r²SCAN+rVV10//rev-vdW-DF2 predicts that the reaction Rh(MeCp)(chd)* + O* → Rh(MeCp)* + cyclo[CH(O)CH2CH2CHCHCH]* on Rh(111) (chd: 1,3-cyclohexadiene) (remark: this method puts whole depositions too far uphill; the slab's lower magnetic state isn't used) has an energy change of the surface reaction, each species adsorbed on its own of -1.83 eV.
RPBE//rev-vdW-DF2 predicts that the reaction Al(N(CH3)2)(Me-amd)* → Al(N(CH3)2)* + Me-amd* on Al-terminated Ni2Al3(10-11) (Me-amd: N,N'-dimethylacetamidinate) (remark: this method puts whole depositions too far uphill) has an energy change of the surface reaction, each species adsorbed on its own of -0.36 eV.
r²SCAN on r²SCAN+rVV10 geometries gives the reaction Si-O + HCl → Si-Cl + H-O of one molecule with one Si-O bond in a-Al₂SiO₅ (min. found across such bonds) (remark: the same calculation in r2SCAN+rVV10 missed its lab check on reaction energies; a learned potential made the glass; the search is unsure in glasses with a metal) a reaction energy ΔE referenced to the isolated molecule and the bare glass, negative if favorable of 0.33 eV.
optB88-vdW//rev-vdW-DF2 gives the reaction AlCpI2* → AlI2* + (Cp)* on Al-terminated D023-ZrAl3(110) (remark: this method puts whole depositions too far uphill) an energy change of the surface reaction, each species adsorbed on its own of -0.10 eV.
rev-vdW-DF2 gives the reaction Si2H6* → 2 SiH3* on Co/Si-terminated CoSi(100) precovered with 8.5 Cl per nm² (periodic surface cell of 1.17 square nanometres) (remark: not checked against measurements; the surface itself rearranges; it may split as it lands) an energy change of the surface reaction, each species adsorbed on its own of 0.27 eV.
RPBE//rev-vdW-DF2 gives the reaction Mo(N(CH3)2)4(NH)* + H* → Mo(N(CH3)2)3(NH)* + HN(CH3)2* on Mo/N-terminated β-Mo2N(001) (remark: this method puts whole depositions too far uphill) an energy change of the surface reaction, each species adsorbed on its own of -1.49 eV.
rev-vdW-DF2 predicts that the reaction Co(tmeda)Cl2* + H* → Co(tmeda)Cl* + HCl* on Co/Si-terminated CoSi2(110) (tmeda: tetramethylethylenediamine) (remark: this method puts whole depositions too far uphill) has an energy change of the surface reaction, each species adsorbed on its own of 0.44 eV.
PBE0-D3(BJ) on r²SCAN+rVV10 geometries predicts that the reaction Se-Se + H2 → Se-H + H-Se of one molecule with one Se-Se bond in amorphous GeSe2 (mean over 2 typical bonds) (remark: the same calculation in r2SCAN+rVV10 missed its lab check on reaction energies; a learned potential made the glass) has a reaction energy ΔE referenced to the isolated molecule and the bare glass, negative if favorable of -0.07 eV.